Fe2As (P4/nmm), (001) surface, 17.3 Å film by revPBE => average DOS within approximately ±0.2 eV of the Fermi level 0.914 states/eV per atom, spin polarization around the Fermi energy -52.58 %, largest single-site spin moment (m$_{max}$) 2.471 μ_B
delta-WN (P-6m2) by PW91 => average DOS within approximately ±0.2 eV of the Fermi level 0.524 states/eV per atom, average band velocity magnitude at E$_{F}$ 6.925 10⁵ m/s